Calculated properties

At the LDA level, Hf₂NbGa₂ (#127) shows a calculated band gap of 0.00 eV.
According to TPSSh, Pb5CdSeTe5 (P3m1) has a calculated band gap of 1.03 eV.
According to r2SCAN, Pu₂Pt₂Ge (#127) (remark: not the ground state) has a calculated band gap of 0.00 eV.
At the PBEsol level, MgZn₅Se₂Te₄ (#156) (+2.25% strain applied along the [1-100] axis) shows a calculated band gap of 0.64 eV.
According to PBEsol0, Cu₂CdGeTe₄ (#5) (remark: doubtful) has a calculated band gap of 1.00 eV.
At the HSE06+D3(BJ) level, C₇H₈O₂Te (#2) (P = 4 GPa) shows a calculated band gap of 2.31 eV.
At the r2SCAN level, Pb3SnCd2Te6 (P-3m1) (remark: doubtful: the gap is so narrow that the bands may be crossed or inverted) shows a calculated band gap of 0.05 eV.
When SiC (P63mc) is measured, the band gap is 3.0 eV (6H, 300 K, indirect). According to r2SCAN-L, 6H-silicon carbide (#186) (initial space group P63mc) has a calculated band gap of 2.30 eV.
According to GW (G0W0@r2SCAN), BiSbSe₃ (#11) has a calculated band gap of 0.86 eV.
At the DD-r2SCANH level, lanthanum tantalate (#61) ((001) biaxial strain, ε = -2.4%) shows a calculated band gap of 5.00 eV.
According to HSE06, Ba2Bi2O5 (P21/c) (-0.75% uniaxial strain along [010]) has a calculated band gap of 2.96 eV.
At the optB88-vdW level, SrTlO₃ (#221) shows a calculated band gap of 0.00 eV.
According to HISS, TiCu₅ (#216) (+1% strain applied along the [110] axis) has a calculated band gap of 0.00 eV.
At the HSE06 level, Pb4Cu4TeSSe4 (P-1) (-2.4% biaxial strain in the (100) plane) shows a calculated band gap of 0.27 eV.
At the r2SCAN level, VReFe4 (F-43m) (-1% biaxial strain in the (001) plane) shows a calculated band gap of 0.00 eV.
At the HSE06 level, AuGeSb (#216) (+3% strain applied along the [110] axis) shows a calculated band gap of 0.00 eV.